Q: What does an optimally tuned hybrid (PBE-based) give for KLaPdO3 in C2/m, No. 12?
A: The optimally tuned αSR is 21.0 % and the Wannier spread Ω of the orbital used for tuning is 1.34 Å².

Q: What does an optimally tuned hybrid (PBE-based) give for BaTe2O6 in Cmcm, No. 63?
A: The optimally tuned αSR is 26.0 % and the Wannier spread Ω of the orbital used for tuning is 1.00 Å².

Task: estimate the an optimally tuned hybrid (PBE-based) result for Ga2MoO6 in P42/mnm.
Answer: optimally tuned αSR 20.8 % and Wannier spread Ω of the orbital used for tuning 1.12 Å²

Q: What does an optimally tuned hybrid (PBE-based) give for ordered In0.5Ga0.5O in Ima2, No. 46?
A: The optimally tuned αSR is 33.9 % and the Wannier spread Ω of the orbital used for tuning is 2.86 Å².